First-principles data

r2SCAN+DMFT at 600 K with a fixed double counting predicts that NdCo2Ga5 [Immm] (remark: 4f levels left out) has a magnetic-ion character at the poorer band edge in DMFT, set to 0 if gapless or if a wide band determines the gap of 0.00 %. r2SCAN meta-GGA gives a (331) slab of Co₂ZrAl [Fm-3m, cubic] a surface energy per unit area of 2.44 J/m^2.